First-principles data

cubic Mg3N2 (Ia-3), Be_{Mg} center, 1/24 substitution
functional: HSE06
remark: doubtful: it includes the strain energy of another functional's geometry
substitutional energy: 0.52 eV

monoclinic Hf2ZrTaS8 (Cm), Se_{S} center (site 6 of 8), 1/16 substitution
functional: OFR2
remark: doubtful: it includes the strain energy of another functional's geometry
substitutional energy: 0.41 eV